DFT results

Cs2Ga2As2O (C2/m, No. 12) by r2SCAN+rVV10 => one-dimensional rms displacement of Cs atoms at 298 K 0.129 Å, one-dimensional rms displacement of Ga atoms at 298 K 0.097 Å, one-dimensional rms displacement of As atoms at 298 K 0.099 Å, one-dimensional rms displacement of O atoms at 298 K 0.135 Å
MnO(OH) (Pnma) by r2SCAN+U => one-dimensional rms displacement of Mn atoms at 298 K 0.069 Å, one-dimensional rms displacement of O atoms at 298 K 0.079 Å, one-dimensional rms displacement of H atoms at 298 K 0.133 Å